Simulation summary

According to r2SCAN+rVV10, a (101̄4)-oriented CaHfN₂ surface [R3̄m] has an electron affinity (semilocal DFT) of 2.71 eV and an ionization potential (semilocal DFT) of 3.54 eV.